ωB97X-D3(BJ) run on the gas-phase ligand exchange Pt(CH3)2(cod) + SiH2I2 → Pt(CH3)(cod)I + SiH2ICH3, cod: 1,5-cyclooctadiene finished: Pt–I internuclear separation for the new bond in the first-listed product = 2.58 Å, Mayer's bond order for the new platinum-iodine bond in the first-listed product = 0.80, partial atomic charge (Hirshfeld) on Pt in product 1 = 0.35 e